First-principles data

## Rh3In surface alloy on Rh(111), confined to the top layer
r2SCAN+rVV10 results
remark: the slab's magnetism may be an artefact; the added element's arrangement is assumed
electron work function: 4.85 eV

## CoSi2, (375) surface, fluorite structure, unreconstructed, terrace ending in a whole Si-Co-Si layer, vicinal to (111), third lowest-energy edge termination in PBEsol at midway chemical potentials, whose least coordinated atom is Co with 4 neighbours, with 1 fewer Si atom per period than the crystal and its terraces would have
r2SCAN+rVV10 on rescaled PBEsol geometries results
remark: not checked against measurements
electron work function: 4.78 eV

## bare TiN(111), ending in Ti
r2SCAN+rVV10 results
remark: the slab's magnetism is unchecked; the slab's magnetism is probably much exaggerated
electron work function: 4.57 eV

## CuAl (space group C2/m), (310) surface plane, outer planes as cut: Cu/Al/Cu/Al at depths of 0.0/0.2/0.6/0.9 Å, axes: 12.1 × 4.1 × 6.9 Å
RPBE//rev-vdW-DF2 results
remark: not checked against measurements
electron work function: 4.47 eV

## Rh2Si (space group Pnma), (110) surface, outer planes as cut: Rh/Rh/Rh/Si at depths of 0.0/0.2/0.6/0.8 Å, axes: 5.5 × 3.9 × 7.4 Å
RPBE//rev-vdW-DF2 results
remark: not checked against measurements
electron work function: 4.43 eV

## Mo (space group Im$\bar{3}$m), crystal surface cut parallel to the (5 4 $\bar{1}$) plane, off-cut from (110), not reconstructed
RPBE on rescaled PBEsol geometries results
remark: not checked against measurements
electron work function: 4.21 eV

## VSi2 (space group P6222), (10-10) surface, outer planes as cut: V2/Si/Si2/V at depths of 0.0/0.7/1.3/2.0 Å
rev-vdW-DF2 results
remark: not checked against measurements
electron work function: 4.01 eV
observed: VSi2 (P6222): work function = 3.2 eV (298 K)

## Ni$_{2}$Si (space group Pnma), (100) surface plane, outer planes as cut: Si/Si/Ni/Ni at depths of 0.0/0.4/0.6/1.2 Å, axes: 5.0 × 3.7 × 7.0 Å
r2SCAN+rVV10//rev-vdW-DF2 results
remark: not checked against measurements
electron work function: 4.86 eV
observed: Ni2Si (Pnma): work function = 4.94 eV

## Ru (space group P6$_{3}$/mmc), cleavage fracture along a (0001) sheet of H_i defects, after cleavage and relaxation with H left on the surface, electrically neutral slab, plane-to-plane distance 2.13 Å where cut, H areal density in the plane 15.79 atoms/nm² or 1 per primitive mesh
DFT-r2SCAN results
electron work function (of the face with H): 5.03 eV

## NiSi$_{2}$ (space group Fm$\bar{3}$m), (111) surface plane, outer planes as cut: Si/Si/Ni/Si at depths of 0.0/1.6/2.4/3.1 Å
optB88-vdW//rev-vdW-DF2 results
remark: not checked against measurements
electron work function: 5.22 eV
observed: NiSi2 (Fm-3m): work function = 5.03 eV

## Cu(100) with Ga in a quarter of its top layer
RPBE results
remark: the added element's arrangement is assumed
electron work function: 4.32 eV

## Ti$_{5}$Si$_{3}$ (space group P6$_{3}$/mcm), (10$\bar{1}$1) surface plane, outer planes as cut: Si/Ti/TiSi/Ti at depths of 0.0/0.1/0.4/0.8 Å
optB88-vdW//rev-vdW-DF2 results
remark: not checked against measurements
electron work function: 3.98 eV
observed: Ti5Si3 (P63/mcm): work function = 3.71 eV